Calculated properties

Q: What does LDA give for Cr2Cu2SbS6 in C2/m?
A: The maximum site-projected spin moment is 2.598 μB and the orientationally averaged effective hole mass (harmonic average) is 0.692 mₑ.

Q: What does TASK give for the rubidium sodium copper fluoride Rb2NaCuF6 in Fm-3m?
A: The maximum site-projected spin moment is 1.144 μB.

Q: What does r²SCAN+D3(BJ) give for Br substituting for O (site 5 of 5) in β-divanadium pentoxide in P21/m (1/20 substitution) (remark: doubtful: differences from other cells or methods may come from unequal k-meshes, smearings or other settings)?
A: The maximum site-projected spin moment is 0.231 μB.

Task: estimate the r²SCAN+D3(BJ) result for Cu2BrCl3 in Pm.
Answer: maximum site-projected spin moment 0.548 μB

Q: What does r2SCAN give for a neutral vacant F site in copper trifluoride in P6322 (24 atoms per supercell)?
A: The maximum site-projected spin moment is 1.145 μB.

Q: What does r²SCAN+D3(BJ) give for a neutral vacant B site in BaGa2B2O7 in Cmcm (24 atoms per supercell) (remark: doubtful: the run may have ended in a false, metastable or unconverged electronic or spin state)?
A: The maximum site-projected spin moment is 0.859 μB.

Task: estimate the r2SCAN result for Mg substituting for Ag in Rb2AgFeF6 in Fm-3m (1 in 4) (remark: not the ground state).
Answer: maximum site-projected spin moment 4.220 μB

Q: What does HISS give for the (100) facet of strontium cobalt platinum oxide Sr2CoPtO6 in I4/m (5.2-Å-thick slab)?
A: The maximum site-projected spin moment is 2.322 μB.

Q: What does HSE06 give for nickel(II) metavanadate in C2/c?
A: The maximum site-projected spin moment is 1.756 μB.

Task: estimate the r2SCAN result for Zr substituting for La in sodium lanthanum iron oxide NaLa2FeO6 in R-3 (1/6 substitution) (remark: doubtful: the run may have ended in a false, metastable or unconverged electronic or spin state).
Answer: maximum site-projected spin moment 2.422 μB

Q: What does r2SCAN give for the magnesium vanadium oxide Mg5VO6 in C2/m?
A: The maximum site-projected spin moment is 2.374 μB.

Q: What does PBEsol give for the (11-20) facet of potassium chromite in P63/mmc (4.6-Å-thick slab) (remark: not the ground state)?
A: The maximum site-projected spin moment is 2.408 μB.

Q: What does HSEsol give for the (10-10) surface of CsNiI3 in P63/mmc (6.8 Å film) (remark: not the ground state)?
A: The maximum site-projected spin moment is 1.549 μB.

Task: estimate the r2SCAN result for a (001) film of Tm (about 8 Å thick, with Zr for the outermost Tm).
Answer: maximum site-projected spin moment 1.784 μB

Q: What does PBEsol give for the indium manganese gallium oxide InMn2GaO6 in R3?
A: The maximum site-projected spin moment is 3.822 μB.

Task: estimate the HSE06 result for the strontium yttrium chromium oxide SrYCr2O8 in I-4m2.
Answer: maximum site-projected spin moment 0.800 μB

Q: What does BLYP give for the (110) facet of potassium chromium hydride K3CrH6 in Fm-3m (8.9-Å-thick slab)?
A: The maximum site-projected spin moment is 2.679 μB.

Task: estimate the PBEsol result for the (001) facet of dicesium plutonyl tetrachloride in C2/m (11.8-Å-thick slab).
Answer: maximum site-projected spin moment 1.641 μB

Q: What does r2SCAN give for a neutral Cd-on-Ga antisite defect in CdGa2SiO6 in P-3m1 (40 atoms per supercell)?
A: The maximum site-projected spin moment is 0.227 μB.

Q: What does vdW-DF2 give for Sn substituting for Ni in InNiO3 in R3c (1 in 8)?
A: The maximum site-projected spin moment is 1.218 μB.

Q: What does r2SCAN give for a slab model of the (110) surface of intermetallic CrZn4 (around 13 Å thick, {210} surface in the parent cubic setting, substitutional Ag on the outermost Zn sites) (remark: doubtful: the result may have an error that comes from the set-up or the analysis)?
A: The maximum site-projected spin moment is 3.809 μB.

Q: What does N12 give for iron(III) titanate in C2/c?
A: The maximum site-projected spin moment is 3.489 μB.

Task: estimate the HSE12s result for a slab model of the (010) surface of calcium vanadium oxide Ca2VO4 (approximately 14 Å thick, indexed in the ordered unit cell, with Pb on the outermost Ca sites).
Answer: maximum site-projected spin moment 0.868 μB

Task: estimate the r2SCAN result for GdTaO4 in P2/c.
Answer: maximum site-projected spin moment 6.929 μB